Computed values

According to a mean-field microkinetic model on r²SCAN+rVV10//rev-vdW-DF2 (worse than guessing on published processes), thermal ALD of W on W(110) from WBr5, then O2 (doses: 10 Pa for 2 s then 100 Pa for 10 s, with 5 s purges) (remark: this model missed its lab check; saturation is unsure, as dense layers rebuild the surface; no growth of W, with solid WO3 favoured; that may be false, as this functional puts deposition too far uphill) has a net number of W atoms deposited per unit area per cycle at 100 °C of 0.00 atoms/nm².